Calculated properties

When CsBiNb2O7 [Pmc21] is calculated with r2SCAN, the average phonon frequency of the Cs atoms is 63 cm⁻¹, the average phonon frequency of the Bi atoms is 97 cm⁻¹, the average phonon frequency of the Nb atoms is 254 cm⁻¹ and the average phonon frequency of the O atoms is 403 cm⁻¹. When holes in CsMgAsO4·6H2O [F-43m] is calculated with HSE06 + SOC (remark: The holes are so heavy that they may hop rather than move in bands, which the calculation assumes), the max. power factor/τ (T = 300 K) is 16 ×10¹⁰ W/(m K² s), the max. power factor/τ (T = 600 K) is 17 ×10¹⁰ W/(m K² s) and the max. power factor/τ (T = 900 K) is 15 ×10¹⁰ W/(m K² s). We ran r2SCAN on orthorhombic CaMgSnO4 [#74] and found that its rms displacement of Sn along the a axis at 298 K is 0.072 Å, its root mean square displacement (RMSD) of Sn along the crystallographic b axis at 298 K is 0.063 Å, its root mean square atomic displacement (Sn, ∥ c, 298 K) is 0.068 Å, its rms displacement of O along the a axis at 298 K is 0.087 Å, its root mean square displacement (RMSD) of O along the crystallographic b axis at 298 K is 0.082 Å and its root mean square atomic displacement (O, ∥ c, 298 K) is 0.085 Å. When conduction-band electrons in hexagonal zinc sulfide is calculated with HSE06 + SOC, the Seebeck coefficient S at T = 600 K and doping concentration 1e+18 cm⁻³ is -380 μV K⁻¹ and the Seebeck coefficient S at T = 600 K and doping concentration 1e+20 cm⁻³ is -61 μV K⁻¹. We ran r2SCAN on monoclinic SrAlSiN3 [#4] (T = 300 K) and found that its median free path ℓ of the phonons that carry heat is 240 nm, its median group speed of heat-conducting phonon modes is 4.3 km/s and its median lifetime of heat-carrying phonons is 43 ps. When tetragonal MgGa2SiN4 [#121] is calculated with r2SCAN (remark: signs depend on the cell's orientation), the piezoelectric charge constant (d14) is -2.7 pC/N and the piezoelectric charge constant (d36) is -5.0 pC/N. We ran r²SCAN + SOC on p-type conduction in orthorhombic Ca3SnF2 [#63] (remark: The undoped crystal's own electrons and holes change the coefficient by 10 μV/K or more up to 10¹⁸ per cm³ at 900 K, and the second set's often at heavier doping and lower temperature too. Those values hang on the gap, and on giving electrons and holes the same relaxation time. r2SCAN usually makes a gap too narrow. HSE06 gives these bands a gap of 1.39 eV) and found that its Seebeck coefficient S at T = 300 K and doping concentration 1e+18 cm⁻³ is 572 μV K⁻¹, its Seebeck coefficient S at T = 300 K and doping concentration 1e+19 cm⁻³ is 376 μV K⁻¹, its Seebeck coefficient S at T = 300 K and doping concentration 1e+20 cm⁻³ is 194 μV K⁻¹ and its Seebeck coefficient S at T = 300 K and doping concentration 1e+21 cm⁻³ is 61 μV K⁻¹. We ran r2SCAN on BaIrIn2 [Cmcm] and found that its Drude plasma energy is 3.7 eV, its root-mean-square Fermi velocity is 0.55 ×10⁶ m/s, its spin-summed Fermi-level DOS is 0.45 per eV per atom, its electron-phonon coupling parameter λ_ep is 0.42, its λ_tr is 0.41 and its phonon energy at 50% of the integrated transport EPC strength λ_tr is 9.2 meV. When tetragonal Cu2MnGeS4 [#121] is calculated with r2SCAN, the mean on-site force constant Φ_ii of Cu is 65 N/m, the mean on-site force constant Φ_ii of Mn is 104 N/m, the mean on-site force constant Φ_ii of Ge is 230 N/m and the mean on-site force constant Φ_ii of S is 153 N/m. We ran r²SCAN + SOC on p-type conduction in trigonal BaMgO2 [#152] (remark: The holes are so heavy that they may hop rather than move in bands, which the calculation assumes) and found that its max. power factor/τ (T = 300 K) is 9.7 ×10¹⁰ W/(m K² s), its max. power factor/τ (T = 600 K) is 11 ×10¹⁰ W/(m K² s) and its max. power factor/τ (T = 900 K) is 11 ×10¹⁰ W/(m K² s). We ran r2SCAN on monoclinic Sc4N2Se3 [#12] (T = 300 K) and found that its 3rd-order/2nd-order force ratio in percent for thermal displacements with classical statistics is 15, its percent 4-phonon contribution to τ⁻¹ of heat-carrying phonons is 11 and its percentage of lattice thermal conductivity from wave-like tunnelling is 4. We ran r2SCAN on cubic Na3AsS3 (sodium thioarsenite) [#198] (remark: without LO-TO splitting) and found that its highest Γ-point phonon frequency is 374 cm⁻¹. We ran r2SCAN on AgZn2AlO4 [I-42m] and found that its highest polar LO phonon frequency is 795 cm⁻¹. We ran r2SCAN on monoclinic Ba2TeO5 [#5] and found that its max. energy harvesting FoM is 6.3 GPa. When orthorhombic Ca5Ga2As6 [#55] is calculated with HSE06 + SOC, the Seebeck coefficient S of the undoped material at 600 K is -130 μV K⁻¹ and the Seebeck coefficient S of the undoped material at 900 K is -84 μV K⁻¹. We ran r²SCAN+rVV10 on tetragonal Cs2CdBr2Cl2 [#139] and found that its average phonon frequency of the Cs atoms is 56 cm⁻¹, its average phonon frequency of the Cd atoms is 103 cm⁻¹, its average phonon frequency of the Br atoms is 82 cm⁻¹ and its average phonon frequency of the Cl atoms is 144 cm⁻¹. We ran r²SCAN + SOC on monoclinic ZnSiAsP [#9] and found that its Seebeck coefficient S of the undoped material at 900 K is -98 μV K⁻¹. When conduction-band electrons in tetragonal BeCdSn2As4 [#121] is calculated with r²SCAN + SOC (remark: The undoped crystal's own electrons and holes change the coefficient by 10 μV/K or more up to 10¹⁸ per cm³ at 600 K and up to 10¹⁹ at 900 K, and the second set's often at heavier doping and lower temperature too. Those values hang on the gap, and on giving electrons and holes the same relaxation time. r2SCAN usually makes a gap too narrow. HSE06 gives these bands a gap of 0.60 eV), the Seebeck coefficient S at T = 600 K and doping concentration 1e+18 cm⁻³ is -240 μV K⁻¹, the Seebeck coefficient S at T = 600 K and doping concentration 1e+19 cm⁻³ is -214 μV K⁻¹ and the Seebeck coefficient S at T = 600 K and doping concentration 1e+20 cm⁻³ is -81 μV K⁻¹. When tetragonal BaSrAg2S2F2 [#99] is calculated with r2SCAN (remark: signs depend on the cell's orientation), the electro-optical coefficient r33 is -1.09 pm/V, the electro-optical coefficient r13 is 0.95 pm/V and the electro-optical coefficient r51 is -0.64 pm/V. When LaAg2CuF8 [P-1] is calculated with r2SCAN (remark: has imaginary modes; without LO-TO splitting), the highest Γ-point phonon frequency is 524 cm⁻¹. We ran r2SCAN on tetragonal SrAl4Sb2O12 [#87] (T = 600 K) and found that its 3rd-order/2nd-order force ratio in percent for thermal displacements with classical statistics is 16, its percent 4-phonon contribution to τ⁻¹ of heat-carrying phonons is 12 and its percentage of lattice thermal conductivity from wave-like tunnelling is 26. We ran r²SCAN+U on monoclinic AgMnO2 [#12] (T = 300 K) and found that its phonon frequency at 50% of cumulative κ_lat (grain size 100 nm) is 118 cm⁻¹ and its phonon frequency at 90% of cumulative κ_lat (grain size 100 nm) is 317 cm⁻¹. When PtP2S6 [C2] (at 300 K) is calculated with r²SCAN+rVV10, the frequency ω at which the normalized cumulative κ_L reaches 50% is 45 cm⁻¹ and the frequency ω at which the normalized cumulative κ_L reaches 90% is 83 cm⁻¹. When hexagonal ZrS2 (zirconium disulfide) [#186] is calculated with r²SCAN+rVV10, the mean on-site force constant Φ_ii of Zr is 170 N/m and the mean on-site force constant Φ_ii of S is 127 N/m. We ran r2SCAN on CuNb(PO4)2 [P21/m] (at 300 K) and found that its intragrain lattice thermal conductivity along a for a grain size of 100 nm is 2.4 W/(m K), its grain-interior phonon thermal conductivity parallel to b at 100 nm grain size is 3.2 W/(m K) and its lattice contribution to the thermal conductivity along c within one grain of size 100 nm is 2.2 W/(m K). When rhombohedral BiCuP2Se6 [#148] is calculated with r²SCAN+rVV10, the highest lattice vibrational frequency is 465 cm⁻¹, the highest zone-centre LO frequency is 455 cm⁻¹, the average phonon frequency ⟨ω⟩ is 173 cm⁻¹, the Debye temperature from the mean lattice vibrational frequency is 332 K, the max. phononic bandgap width is 111 cm⁻¹ and the E_ZPE is 32.2 meV atom⁻¹. We ran HSE06 + SOC on p-type conduction in orthorhombic Na3NpO4(OH)2 [#43] and found that its Seebeck coefficient S at T = 600 K and doping concentration 1e+18 cm⁻³ is 740 μV K⁻¹, its Seebeck coefficient S at T = 600 K and doping concentration 1e+19 cm⁻³ is 542 μV K⁻¹, its Seebeck coefficient S at T = 600 K and doping concentration 1e+20 cm⁻³ is 344 μV K⁻¹ and its Seebeck coefficient S at T = 600 K and doping concentration 1e+21 cm⁻³ is 147 μV K⁻¹. We ran HSE06 + SOC on holes in YOF [Fddd] and found that its Seebeck coefficient S at T = 600 K and doping concentration 1e+18 cm⁻³ is 799 μV K⁻¹, its Seebeck coefficient S at T = 600 K and doping concentration 1e+19 cm⁻³ is 601 μV K⁻¹, its Seebeck coefficient S at T = 600 K and doping concentration 1e+20 cm⁻³ is 404 μV K⁻¹ and its Seebeck coefficient S at T = 600 K and doping concentration 1e+21 cm⁻³ is 213 μV K⁻¹. When monoclinic Ga4SnO8 [#12] (T = 300 K) is calculated with r2SCAN, the lattice thermal conductivity along the a axis is 9.0 W/(m K), the lattice thermal conductivity along the b axis is 20 W/(m K) and the κ_ph ∥ c is 12 W/(m K). When Ba2Ti4O9F2 [C2/m] (at 300 K) is calculated with r2SCAN, the frequency ω at which the normalized cumulative κ_L reaches 50% is 60 cm⁻¹ and the frequency ω at which the normalized cumulative κ_L reaches 90% is 311 cm⁻¹. We ran r2SCAN on monoclinic SrTaO2N (strontium tantalum oxynitride) [#9] and found that its spontaneous polarisation is 25.4 μC/cm², its upper bound on the polarization switching barrier is 7.8 meV atom⁻¹, its potential-well depth of the polar phase (upper limit) is 7.8 meV atom⁻¹, its upper limit of the intrinsic coercive field is 5.8 MV/cm and its excess energy of the non-polar reference phase over the polar crystal is 7.8 meV atom⁻¹. When monoclinic GeTeSe [#11] (T = 600 K) is calculated with r²SCAN+rVV10, the frequency ω at which the normalized cumulative κ_L reaches 50% is 36 cm⁻¹ and the frequency ω at which the normalized cumulative κ_L reaches 90% is 100 cm⁻¹.